DFT results

1. Ca₂MgPt₂ [Immm]: PBEsol with spin–orbit coupling plasma energy 4.5 eV, root mean square Fermi speed 0.61 ×10⁶ m/s, states of both spins at Fermi level 0.46 per eV per atom, electron phonon coupling lambda 0.22, transport electron phonon coupling 0.21, phonon energy below which half of the transport coupling lies 12 meV
2. BaY₂O₄ [Cmcm]: DFT (r2SCAN) electron Frohlich coupling 2.32, electron polaron binding 153 meV, electron polaron mass 1.0 m_e, mean longitudinal polar phonon 64 meV
3. CrGeON [Pmc2₁]: DFT (r2SCAN) volume 12 Å³/atom
4. CdSbS₂Br [C2/m]: DFT (r2SCAN) strongest infrared line 116 cm-1, strongest infrared line's intensity 1018 km/mol, total infrared intensity 2102 km/mol, highest polar longitudinal frequency 336 cm-1
5. 1T-HfTe₂ [P3̄m1], hole carriers: HSE06 with spin–orbit coupling highest power factor over relaxation time (300 K) 1.3 ×10¹⁰ W/(m K² s), highest power factor over relaxation time (600 K) 4.6 ×10¹⁰ W/(m K² s), highest power factor over relaxation time (900 K) 9.0 ×10¹⁰ W/(m K² s)
6. RbTmS₂ [R3̄m], CB electrons: hybrid DFT (HSE06) highest power factor over relaxation time (300 K) 12 ×10¹⁰ W/(m K² s), highest power factor over relaxation time (600 K) 33 ×10¹⁰ W/(m K² s), highest power factor over relaxation time (900 K) 60 ×10¹⁰ W/(m K² s)
7. Y6MoO12 [R-3]: DFT (r2SCAN) strongest infrared line 315 cm-1, strongest infrared line's intensity 4363 km/mol, total infrared intensity 21817 km/mol, highest polar longitudinal frequency 695 cm-1
8. K₂Cu₃P₄O₁₂F₄ [P2₁/c], T/K = 300: DFT (r2SCAN) frequency below which heat is carried (50%) 36 cm-1, frequency below which heat is carried (90%) 216 cm-1
9. SrGeS2 [Pmc21], at 600 K: DFT (r2SCAN) frequency below which heat is carried (50%) 52 cm-1, frequency below which heat is carried (90%) 147 cm-1
10. CaCu2O4 [I41/a], electrons: r2SCAN with spin–orbit coupling (remark: The undoped crystal's own electrons and holes change the coefficient by 10 μV/K or more up to 10¹⁹ per cm³ at 900 K, and the second set's often at heavier doping and lower temperature too. Those values hang on the gap, and on giving electrons and holes the same relaxation time. r2SCAN usually makes a gap too narrow) highest power factor over relaxation time (300 K) 7.3 ×10¹⁰ W/(m K² s), highest power factor over relaxation time (600 K) 16 ×10¹⁰ W/(m K² s), highest power factor over relaxation time (900 K) 21 ×10¹⁰ W/(m K² s)
11. MnInTaO₆ [P4₂nm]: r2SCAN+U and HSE06 elastic constant (C11) 284 GPa, elastic constant (C12) 196 GPa, elastic constant (C13) 155 GPa, elastic constant (C33) 438 GPa, elastic constant (C44) 97.0 GPa, elastic constant (C66) 208 GPa
12. Pd₂InF₈ [C2/m]: r2SCAN+rVV10 (remark: has imaginary modes; without LO-TO splitting) highest zone-center phonon frequency 602 cm-1
13. Ba₃Sb₂S₇ [C2/c], T/K = 600: r2SCAN+rVV10 lattice thermal conductivity within one 100 nm grain (a) 0.54 W/(m K), lattice thermal conductivity within one 100 nm grain (b) 0.53 W/(m K), lattice thermal conductivity within one 100 nm grain (c) 0.57 W/(m K)
14. TaNiS5 [Cmcm], at 300 K: r2SCAN+rVV10 median free path (heat carriers) 52 nm, median speed (heat carriers) 2.7 km/s, median lifetime (heat carriers) 13 ps
15. TaN [I4₁md]: DFT (r2SCAN) mean phonon frequency (Ta) 202 cm-1, mean phonon frequency (N) 555 cm-1
16. YInTe3 [Ama2]: hybrid DFT (HSE06) electronic permittivity 7.23, refractive index 2.69, birefringence 0.434, reflectance below the gap 0.210, electronic polarisability 30.4 Å³ per formula unit